Computed values

crystal; space group; functional; result
ordered InAs0.25P0.75; P-43m, #215; r2SCAN+rVV10; "calculated density 4.98 g/cm^3; energy relative to competing phases 4 meV/atom; cohesive energy of the solid 3.39 eV/atom"
AsN9; P21/c, #14; r2SCAN+rVV10; "calculated density 2.45 g/cm^3; energy relative to competing phases 672 meV/atom; cohesive energy of the solid 3.99 eV/atom"
NiTaRb2Se4; C2/c, #15; r2SCAN+rVV10; "calculated density 5.02 g/cm^3; energy relative to competing phases 18 meV/atom; cohesive energy of the solid 4.28 eV/atom"
Al7Ti3; C2/m, #12; r2SCAN; "calculated density 3.52 g/cm^3; energy relative to competing phases 13 meV/atom; cohesive energy of the solid 4.37 eV/atom; density of states at the Fermi energy 0.47 per eV per atom"